First-principles data

formula, space group, measured, functional, heat of formation [eV per atom]
vacancy-ordered double perovskite potassium hexachlorotitanate, -, "formation enthalpy = -1747 kJ/mol, or -2.012 eV/atom", r²SCAN+U+rVV10, -2.0
Cs2Ga2O9As2, No. 2, -, DFT-r2SCAN, -1.8